Computed values

crystal	symmetry	case	theory	remark	result
diamond cubic elemental silicon	No. 227	complex formed by substitutional Au and the Mn interstitial, charge 0, spin 2, about Cs symmetry	DD-PBE0 on HSE06 geometries	sensitive to the k-mesh	total net spin on gold atoms -0.07 electrons; total net spin on manganese atoms 3.70 electrons; total net spin on silicon atoms 0.37 electrons
diamond (carbon)	-	substitutional Au, charge -2, spin 1/2, about Cs symmetry	HSE06 hybrid DFT	-	total net spin on gold atoms 0.26 electrons; total net spin on carbon atoms 0.74 electrons